- a-HfO$_{2}$ with an OH site density of 6.7 sites/nm², HfI4 adsorbed on a full inhibitor layer of (dimethylamino)trimethylsilane (bound by SiMe3(NMe2) + H* → SiC3H9* + C2H7N; 2.5 per nm²), less one molecule per cell,, 1.19 nm² cell: transition-state theory on r2SCAN+rVV10 (remark: not checked against measurements; it binds more strongly between the inhibitors; one patch of a glass that a learned potential made; with estimated vibrations) log10 of the attempt frequency for molecular desorption in s⁻¹ at 250 °C 18.5, log10 k$_{des}$ (k$_{des}$ in s⁻¹) for desorption of the intact molecule at 150 °C 1.5, log10 k$_{des}$ (k$_{des}$ in s⁻¹) for desorption of the intact molecule at 250 °C 4.8, log10 k$_{des}$ (k$_{des}$ in s⁻¹) for desorption of the intact molecule at 350 °C 7.0